Simulation summary

Crystal; Symmetry; Method; Energy width ΔE of the hyperbolic window [eV]; avg. Im ε_inter for λ from 800 to 2500 nm
Sc4Ru3Pt; #166; r²SCAN; 0.00; 15
Y3W2N6; #139; r²SCAN; 0.00; 15
La2IrAu3Ga4; P-4m2; r²SCAN; 0.00; 43
BaYPt2Zn2; #164; r²SCAN; 0.00; 24